With optB88-vdW, we obtain for the (0001) surface plane of Rh3Si2 (#164) (film 15.1 angstroms in thickness) a density of states N(E) averaged over approximately EF ± 0.2 eV of 0.451 states/eV per atom.
Calculations on a Fe_{Ni} center in PtNiSi2 (#31) (dopant: Fe, 25%) with DFT-PBEsol yield a density of states N(E) averaged over approximately EF ± 0.4 eV of 0.305 states/eV per atom.
With PBE+D3(BJ), we obtain for a free-standing 2D crystal of Ga2SeS (#160) (2 layers thick) a mean NN distance of 2.419 angstrom, an out-of-plane distance between the outermost atoms of 12.60 angstrom and an average layer-to-layer distance of 7.851 angstrom.
With DFT-PBE, we obtain for a V_{Hf}^× center in HfTiO4 (#4) (24-atom cell, μi = μi(pure element)) (remark: doubtful: it includes the strain energy of another functional's geometry) a defect formation enthalpy ΔHf of 15.90 eV.
With DFT-r2SCAN, we obtain for TaCrMoC3 (#156) (with +1% equibiaxial strain applied parallel to (0001)) a density of states N(E) averaged over approximately EF ± 0.4 eV of 0.409 states/eV per atom, a spin polarization near the Fermi level of 8.24 % and a max. atomic spin moment ms of 2.050 μB.
Calculations on the (1 1 0) surface plane of CsRbSnBr6 (#216) (film 11.8 angstroms in thickness) with PBE+D3(BJ) yield an electron affinity χ of 4.87 eV.
With DFT-PBE, we obtain for the (0 0 1) surface plane of WGeSi (#63) (film 9.3 angstroms in thickness) a surface energy of 1.87 J/m2.
With DFT-PBEsol, we obtain for the (100) surface of ZrWTe8 (P422) (19.4 Å film) a surface energy of 0.22 J/m2.
With PW91, we obtain for the (11-20) surface plane of WC-type MoN (film 4.3 angstroms in thickness) (remark: doubtful: it includes the strain energy of another functional's geometry) a surface energy of 1.98 J/m2.
With DFT-PBE, we obtain for Li7Sn2 (Cmmm) a density of states N(E) averaged over approximately EF ± 0.4 eV of 0.173 states/eV per atom.
With DFT-PBEsol, we obtain for the (1 1 0) surface plane of Pb3SeTe2 (#139) (film 6.3 angstroms in thickness) a valence band maximum below the vacuum level of 4.39 eV.
Calculations on the (11-20) surface plane of GeSi3 (#160) (H-terminated 5.8 Å slab) with DFT-PBE yield a valence band maximum below the vacuum level of 4.78 eV.